DFT results

According to ωB97M-V/SMD//B3LYP-D4, the first transition state in the aqueous cleavage of the Ga-N bond of GaCl2(H2O)-NHGa(OH)2(H2O) (a cluster model of GaN) by H2O2 (keeping its O-O bond) (3 further explicit waters, etchant at 1 mol/L, a path on which the metal first binds the new group; at this point: Ga-O forms and H transfer) has a Wiberg index of the scissile Ga–N bond to the leaving group of 0.51, a central Ga atomic charge (IAO) of 1.02 e, a partial charge on the leaving nitrogen from intrinsic atomic orbital analysis of -0.94 e and a bond order (Wiberg) of the nascent Ga–O bond of 0.28.